aqueous [In(C5HF6O2)(H2O)4]²⁺, octahedral, singlet, ligand bound by 2 carbonyl O; ligand, in any protonation state: hexafluoroacetylacetonate by B3LYP-D4/C-PCM with no outer waters → shortest bond length from In to the ligand's carbonyl O 2.159 Å, longest bond length from In to the ligand's carbonyl O 2.166 Å, shortest In–O$_{w}$ bond distance 2.190 Å, max. indium–water bond length r(In–O$_{w}$) 2.209 Å